Simulation summary

formula  symmetry  system  theory  remark  result
added Na atom in a-MgAl2O4  -  charge state +1, averaged over the lowest-energy site in each cell  DFT-r2SCAN  this method missed its lab check; a learned potential made the glass  nearest-neighbor distance of Na 2.25 Å
amorphous SiO2 with a methylated surface, used as a model of SiOCH, having 2.8 Si-CH3 and 1.4 OH per square nanometer  -  inhibitor layer of FC6H4NH2 (bound by FC6H4NH2 → C6H5NF* + H*, opening a bond of the surface), surface cell area 1.45 nm²  ωB97M-V//r2SCAN+rVV10  r2SCAN+rVV10 missed its lab check on layers' densities and losses; one patch of a glass that a learned potential made; the slab may have a lower form; this layer may not form  differential reaction energy per molecule between coverages of 0 and 0.7 nm⁻² -0.95 eV; differential reaction energy per molecule between coverages of 0.7 and 1.4 nm⁻² -0.80 eV; differential reaction energy per molecule between coverages of 1.4 and 2.1 nm⁻² -0.25 eV; differential reaction energy per molecule between coverages of 2.1 and 2.8 nm⁻² -0.46 eV; differential reaction energy per molecule between coverages of 2.8 and 3.4 nm⁻² -0.37 eV; differential reaction energy per molecule between coverages of 3.4 and 4.1 nm⁻² -0.10 eV
2×1-reconstructed silicon (100) surface with each dimer capped by one OH and one H, every OH at the same end along the row  -  reaction O-H* + AlCl3 → O-AlCl2* + HCl (first ligand exchange), cell area 1.18 nm²  transition-state theory on HSE06-D3(BJ)//r2SCAN+rVV10  r2SCAN+rVV10 missed its lab check on barriers  decadic logarithm of the unimolecular rate constant (s⁻¹) for reaction of the adsorbed complex at 100 °C 0.5; decadic logarithm of the unimolecular rate constant (s⁻¹) for reaction of the adsorbed complex at 200 °C 3.0; decadic logarithm of the unimolecular rate constant (s⁻¹) for reaction of the adsorbed complex at 300 °C 4.7; decadic logarithm of the unimolecular rate constant (s⁻¹) for reaction of the adsorbed complex at 400 °C 5.9
substitutional Cu at a site 4.6 Å below the Ta(110) surface  -  -  r2SCAN+rVV10 on rescaled rev-vdW-DF2 geometries  the same calculation in rev-vdW-DF2 missed its lab check on pure metals  E_f(Cu_Ta) with respect to solid Cu and Ta 0.71 eV
amorphous InGaZnO4 (cooled at 3 K/ps)  -  O atom (bonded to 3 In at 2.06 to 2.09 Å), defect-free, quenched sample 2  r2SCAN with semicore states  such values missed their lab check; a learned potential made the glass  ¹⁷O quadrupolar coupling constant C_Q 4.46 MHz
gaseous WCl5(SMe)  -  name: pentachloro(methanethiolato)tungsten  ωB97M-V//ωB97X-D3(BJ)  not checked against measurements; far from the other functionals  vertical first electron affinity 3.90 eV; EA_adiab 4.20 eV; vertical detachment energy of the anion 4.36 eV
CHC adsorbed on Al/Rh-terminated RhAl(110)  -  supercell area of 1.01 nm²  RPBE//rev-vdW-DF2  not checked against measurements; the surface itself rearranges; at best metastable in rev-vdW-DF2  E_f per adsorbate at 10.9 nm⁻² (average, referenced to CH4(g) and H2(g)) 4.97 eV
Mo thermal ALD on Mo(110) with a CpMoH(CO)3–H2O pulse sequence  -  doses: 10 Pa for 2 s then 100 Pa for 10 s, with 5 s purges  a mean-field microkinetic model on RPBE//rev-vdW-DF2 (worse than guessing on published processes)  this model missed its lab check; the model has no sink for the precursor's carbon, so any that stays limits growth; saturation is unsure, as dense layers rebuild the surface; no growth of Mo, with solid C favoured; that may be false, as this functional puts deposition too far uphill; the precursor alone deposits more if its residues can form a compound  net Mo deposition per ALD cycle at 300 °C 0.0060 atoms/nm²
CH3N(C)CHCNC adsorbed on Co(0001)  -  -  r2SCAN+rVV10//rev-vdW-DF2  the same calculation in rev-vdW-DF2 missed its lab check  formation energy relative to CH4(g), NH3(g) and H2(g) 8.48 eV
pristine Ru(0001)  -  N atom (bonded to 2 C and Hf) of intact adsorbed Hf(NEtMe)4, adsorption density 0.63 nm⁻²  r2SCAN ΔSCF on r2SCAN+rVV10 geometries  not checked against measurements; the hole is probably overscreened in this small cell; a charge-transfer final state, so the main line may lie higher  core-level N 1s binding-energy shift (relative to N bonded to 2 C and Hf in gaseous Hf(NEtMe)4, after adding the adsorbate-free surface's work function) 0.17 eV; final-state (screening) part of the N 1s shift (relative to N bonded to 2 C and Hf in gaseous Hf(NEtMe)4, after adding the adsorbate-free surface's work function) -1.58 eV
gas-phase dissociative electron attachment e⁻ + NbO(OMe) → Nb(OMe)⁻ + O  -  -  PBE0-D3(BJ)//ωB97X-D3(BJ)  not checked against measurements  thermochemical reaction threshold ΔE(0 K) 6.77 eV
gas-phase dissociative electron attachment e⁻ + HfCp2Me → HfCpMe + Cp⁻  -  -  ωB97M-V//ωB97X-D3(BJ)  not checked against measurements; spin-contaminated  thermochemical reaction threshold ΔE(0 K) 2.89 eV
lanthanum-doped wurtzite Al0.83Sc0.17N (8.33% of cation sites)  -  fully relaxed, single Al36Sc8La4N48 SQS, single domain  DFT-r2SCAN  the same calculation in r2SCAN+rVV10 missed its lab check  d33 11.8 pm/V; d31 -4.6 pm/V; d15 -4.8 pm/V; effective thin-film piezoelectric constant d33,f, clamped in plane, along c 7.75 pm/V
monoclinic HfO2  P2_1/c, monoclinic  zirconium–vacancy complex (ZrHf–VO), oxygen site having 4 hafnium neighbours, mean distance 2.20 Å, excess of spin-up over spin-down worth 1 μB at charge +1 and 0 μB at charge 0, charge +1 relaxed to a metastable form  DD-r2SCAN  such barriers missed their lab check, and real ones can be far lower  ΔE_b for electron capture, q = +1 (classical, from potential energy curves along the configuration coordinate) 0.56 eV; Marcus barrier for electron capture in charge state +1 0.52 eV
gas-phase ion-pair formation e⁻ + Nb(NEt2)2 → Nb(NEt2)⁻ + NEt2⁺ (rearranged) + e⁻  -  -  B2GP-PLYP-D3(BJ)//ωB97X-D3(BJ)  not checked against measurements; spin-contaminated  thermochemical reaction threshold ΔE(0 K) 8.44 eV
Ge-Si bond oxidation in an aqueous medium with HO2⁻ as the oxidant (SiGe represented by a GeH(GeH3)(SiH3)-SiH3 cluster)  -  stepwise oxidative pathway, 1 M etchant, 3 added explicit waters  LC-ωPBE-D3(BJ)/SMD//B3LYP-D4  this method missed its lab check; the change with temperature is unreliable; ωB97M-V's barriers for Ge and SiGe are far above those from measured etch rates  log10 of the pseudo-first-order Eyring rate constant per bond in s⁻¹ at 80 °C and 1 mol/L etchant -1.4